[GGA-PBEsol] Ti2CrN3 in P-3m1, No. 164: volume = 9.0 Å3/atom
[GGA-PBE] TiTa2 in P-3m1, No. 164: density of states N(E) averaged over approximately EF ± 0.2 eV = 1.597 states/eV per atom